{"formula": "orthorhombic PdNi(001)", "sg": "Pmmn", "case": "5.4 Å film", "xc": "SevenNet-0 (machine-learned potential)", "γ_surf [J/m2]": 1.46}
{"formula": "hexagonal CoFe(112̄0)", "sg": "P6̄m2", "case": "6.1 Å film", "xc": "DFT-r2SCAN", "remark": "doubtful", "density of states N(E) averaged over approximately E_F ± 0.2 eV [states/eV per atom]": 2.270}
{"formula": "cubic hafnium oxysulfide(001)", "sg": "P2₁3", "case": "8.4 Å film", "xc": "DFT (LDA)", "CBM depth below vacuum [eV]": 3.17}
{"formula": "tetragonal Fe₂Pt₃Ni₃", "sg": "P4mm", "case": "Ni-site Cu (next to 4 Fe, 4 Ni and 4 Pt), 16.7% Cu", "xc": "DFT-PBE", "density of states N(E) averaged over approximately E_F ± 0.4 eV [states/eV per atom]": 0.944, "spin polarization around the Fermi energy [%]": -50.27, "net spin magnetic moment per cell [μ_B]": 18.11, "highest spin magnetic moment among all atomic sites [μ_B]": 3.082}